First-principles data

HLE17 predicts that Rb2MoBr6 (Fm-3m) has a calculated energy gap of 0.0 eV.
In experiments on Pd (Fm-3m), the band gap is 0 eV (a metal, no gap). PBEsol+DMFT predicts that palladium (Fm$\bar{3}$m) has a calculated energy gap of 0.0 eV.
r2SCAN predicts that Cd$_5$FeY (P4/mmm) (remark: not the ground state) has a calculated energy gap of 0.0 eV.
B1WC predicts that PbHgKCs (Ama2) has a calculated energy gap of 0.9 eV.
r2SCAN gives Mn$_5$Sc$_4$Y (P4/mmm) a calculated energy gap of 0.0 eV.
HSE06 predicts that Pd$_3$Y$_2$Mg (P4/mmm) has a calculated energy gap of 0.0 eV.
r2SCAN predicts that NaBrF$_2$ (R$\bar{3}$m) (biaxially strained by -3.6% in the (0001) plane) has a calculated energy gap of 1.5 eV.
sX-LDA predicts that Rb$_2$TeCl$_4$I$_2$ (I4/m) (cell parameters taken from Cs$_2$TeCl$_4$I$_2$) has a calculated energy gap of 2.1 eV.
sX-LDA predicts that In$_3$AlBr$_{12}$ (C2) (biaxially strained by +2.4% in the (100) plane) has a calculated energy gap of 3.3 eV.
PBEsol+DMFT gives V$_3$BaO$_8$ (C2/m) a calculated energy gap of 0.0 eV.
HSE06+D3(BJ) predicts that BiSF (Pnma) has a calculated energy gap of 2.7 eV.
HSE06+D3(BJ) predicts that C$_{26}$H$_{17}$F$_2$NO$_4$ (P$\bar{1}$) (under 2 GPa) (remark: doubtful: the cell isn't fully relaxed) has a calculated energy gap of 3.8 eV.
r2SCAN gives Ir$_3$Cr (Pm$\bar{3}$m) (-0.75% axial strain in the [111] direction) a calculated energy gap of 0.0 eV.
LDA gives GeBi$_2$Se$_4$ (R$\bar{3}$m) (biaxially strained by -0.8% in the (0001) plane) a calculated energy gap of 0.0 eV.
In experiments on unstrained GaAs (cubic, F-43m), the band gap is 1.42 eV (direct). HSE06 gives 2H-gallium(III) arsenide (biaxially strained by -1.5% in the (11$\bar{2}$0) plane) a calculated energy gap of 1.3 eV.
optB88-vdW predicts that TiNb3SSe7 (P3m1) has a calculated energy gap of 0.0 eV.